Computed values

| compound | space group | case | theory | remark | highest phonon wavenumber at q = 0 (without LO–TO splitting) [cm^-1] |
|---|---|---|---|---|---|
| AuCuIn4 | P4/mmm | -0.5% biaxial strain in the (110) plane | HSE06 | without LO-TO splitting | 164 |
| Cu3AlGa2O6 | C2/m | - | r2SCAN | without LO-TO splitting | 744 |
| InGaSe<sub>2</sub>Te | Cm, #8 | - | optPBE-vdW | without LO-TO splitting | 272 |
| Ge<sub>5</sub>SSe<sub>3</sub>Te | R3m, #160 | (0001)-plane biaxial strain: +0.5% | PBEsol | without LO-TO splitting | 232 |
| Zr<sub>3</sub>WSi<sub>2</sub> | Fmm2, #42 | - | PBEsol | without LO-TO splitting | 393 |
| Hf2ZrTiO8 | Cmm2 | - | r2SCAN+D3(BJ)-ATM | without LO-TO splitting | 806 |
| LiBeAs | P6<sub>3</sub>mc, #186 | - | PBEsol | without LO-TO splitting | 507 |
| TiW | Fd-3m, #227 | - | PBEsol | without LO-TO splitting | 248 |
| AuCd-type NbPt | - | uniaxial strain ∥ [001]: +1.6% | HSE06 | without LO-TO splitting | 212 |
| BSeCl | Amm2, #38 | uniaxially strained by +2% along [010], zero transverse strain | LDA | without LO-TO splitting | 990 |
| Mo<sub>2</sub>Ag<sub>2</sub>Cu | I4mm, #107 | at 8 GPa | PET-OMat-S (machine-learned potential) | without LO-TO splitting | 235 |
| Ba<sub>4</sub>SSe<sub>3</sub> | R-3m, #166 | constrained to the Pb<sub>4</sub>SSe<sub>3</sub> lattice | PET-MAD-S 1.6 (machine-learned potential) | without LO-TO splitting | 263 |
| Cd<sub>2</sub>HgSeTe<sub>2</sub> | Cm, #8 | applied [001]–[010] shear of +3.38% | r2SCAN | without LO-TO splitting | 173 |
| PdPt<sub>7</sub>Ge<sub>2</sub> | Cm, #8 | - | SevenNet-0 (machine-learned potential) | without LO-TO splitting | 220 |
| RhGaS | Pmn21 | -2% uniaxial strain along [010] | r2SCAN | without LO-TO splitting | 406 |
| PdNi<sub>2</sub>Zn | P4/mmm, #123 | - | PBEsol | without LO-TO splitting | 261 |